Computed values

the ordered CdSe$_{0.75}$S$_{0.25}$ (100) surface in Pmn2$_{1}$ was studied in r²SCAN+rVV10, where its E$_{surf}$ equals 0.46 J m⁻².
The (100) surface of LaFe2Al10 in Cmcm was studied in r2SCAN, where its E$_{surf}$ equals 1.20 J m⁻².
manganese orthotitanate in P4$_{3}$22 was studied in Boltzmann equation in r²SCAN+U (remark: without scattering by spins), where its ratio of maximum to minimum directional lattice thermal conductivity at 300 K from the Boltzmann transport equation with r2SCAN+U equals 1.05, its lattice thermal conductivity along the least conductive direction at 300 K (BTE, r2SCAN+U) equals 6.91 W/m·K, its directionally averaged κ$_{L}$ at 300 K (BTE, r2SCAN+U) equals 7.03 W/m·K and its average κ$_{lat}$ (r2SCAN+U, 300 K, grain size 50 nm) equals 3.1 W/m·K.
strontium zinc niobate in P-3m1 was studied in TASK, where its calculated direct–fundamental bandgap difference (TASK) equals 0.32 eV.
Within r2SCAN, the SrCaTl (101) surface in Pnma is found to have an E$_{surf}$ of 0.56 J m⁻².
Within r2SCAN, the Sc$_{5}$Ge$_{2}$ (11-3) surface in C2/c is found to have a work function Φ of 3.47 eV.
Ba2Cr2Ti4O13 in C2/m was studied in r²SCAN with the gap of HSE06, with independent particles, where its optical constant k of the film at 365 nm equals 0.00 and its refractive index n of the film at 365 nm equals 2.30.
Bi$_{2}$CuFeO$_{6}$ in R3 was studied in r²SCAN+U, where its calculated bandgap equals 0.53 eV.
CuMgV$_{2}$O$_{7}$ in P2/c was studied in r²SCAN+U, where its total magnetic moment per atom equals 0.00 μB/atom.
Within HSE06, Bi$_{4}$O$_{4}$Se$_{3}$ in Amm2 is found to have a calculated E$_{g}$^dir of 1.61 eV.
the CaBi$_{2}$ (130) surface in Cmcm was studied in r2SCAN, where its work function Φ equals 3.68 eV.
Within r2SCAN, the (0001) surface of Y3N2 in R-3m is found to have a work function Φ of 3.54 eV.
Y$_{4}$Zn$_{3}$In in R-3m was studied in r2SCAN, where its compression modulus equals 64 GPa.
MnCo in Pm-3m was studied in r2SCAN, where its heat of formation equals -0.12 eV atom⁻¹.
WFe in Pm-3m was studied in r2SCAN, where its total magnetic moment per atom equals 0.97 μB/atom.
Within r²SCAN+rVV10, Hf$_{2}$ZnN in P6$_{3}$/mmc is found to have a total magnetic moment per atom of 0.00 μB/atom.
Within Boltzmann transport with scattering in proportion to the density of states (r²SCAN's bands fitted to HSE06's, with spin-orbit coupling), BiZn$_{2}$VO$_{6}$ in P-1 (temperature: 600, bands: hse06, doping: 19) is found to have a Seebeck coefficient at 600 K and an electron concentration of 10¹⁹ cm⁻³ (scattering rate proportional to the DOS) of -571 μV K⁻¹ and a Seebeck coefficient at 600 K and a hole concentration of 10¹⁹ cm⁻³ (scattering rate proportional to the DOS) of 476 μV K⁻¹.
Within the Bethe-Salpeter equation for an X-ray absorption spectrum (on r²SCAN's bands), sulfuryl fluoride in P4$_{1}$2$_{1}$2 is found to have a BSE absorption cross-section at the first F K-edge peak of 3.35 Mb.
Within r²SCAN+rVV10, the AgCuIn$_{2}$Te$_{2}$Se$_{2}$ (11-1) surface in C2 (remark: perhaps lowered by a distortion) is found to have an E$_{surf}$ of 0.43 J m⁻².
Within Boltzmann equation in the hybrid HSE06, Y$_{4}$CuS$_{3}$ in Cmmm is found to have an off-diagonal fraction κ$_{OD}$/κ$_{L}$ at 300 K from phonon Boltzmann transport at the HSE06 level of 1.15 % and a mean ratio of phonon linewidth to phonon frequency at 300 K from the Boltzmann equation with HSE06 force constants of 0.78 %.
Bi2O2(SO4) in C2/c was studied in HSE06, where its calculated E$_{g}$^dir equals 4.35 eV.
aluminum monotelluride in P6$_{3}$/mmc was studied in a thermal average over PBEsol's bands (fitted to HSE06's, with spin-orbit coupling), where its conductivity effective mass of holes from the HSE06 band structure equals 0.391 m_0.
The (100) surface of forsterite (Mg2SiO4) in Pnma was studied in r2SCAN, where its E$_{surf}$ equals 1.20 J m⁻².
Within r2SCAN, B20 RuGe in P2$_{1}$3 is found to have a m$_{h}$* along the heaviest direction of 1.97 m_0, a splitting between the top two valence bands at the VBM of 0.36 eV, a smallest energy separation to the next band among states near the valence band maximum of 0.14 eV and a depth of the highest opposite-spin valence state below the valence band maximum of 0.00 eV.
the CaHgSn$_{2}$P$_{4}$ (001) surface in I-4 was studied in r²SCAN+rVV10 (remark: may be polar), where its E$_{surf}$ equals 0.75 J m⁻².
the CsCl-type calcium telluride (100) surface was studied in r2SCAN (remark: may be polar), where its E$_{surf}$ equals 1.39 J m⁻².
Within r2SCAN, Ti$_{2}$TaTl in Fm-3m is found to have a V/N of 18.2 Å³ per atom.
Within r²SCAN+rVV10, Sr$_{3}$Si$_{2}$As$_{4}$ in C2/c is found to have a shear modulus of 33 GPa and a Young's modulus E of 81 GPa.
Within r²SCAN+rVV10, ordered Hf$_{0.5}$Ti$_{0.5}$Se$_{2}$ in P2/m is found to have a ρ of 6.34 g/cm3, an energy relative to the most stable decomposition products of 15 meV atom⁻¹ and an atomization energy per atom of 5.14 eV atom⁻¹.
Within PBEsol, the Heusler Ni$_{2}$MnSb (110) surface is found to have an E$_{surf}$ of 1.23 J m⁻².
Within HSE06, K$_{3}$GdI$_{6}$ in C2 is found to have a calculated bandgap of 4.25 eV.
Sr$_{2}$Pd$_{3}$Bi$_{5}$ in Ibam was studied in r²SCAN+rVV10, where its total magnetic moment per atom equals 0.00 μB/atom.